Formula	Case	Method	Zero point energy (ZPE) [eV]
gaseous MoFCl⁻	sextet, anion of: chlorofluoromolybdenum	ωB97X-D3(BJ)	0.057
gaseous Ir(MeCp)(C4H6)	name: (butadiene)(methylcyclopentadienyl)iridium	ωB97X-D3(BJ)	5.523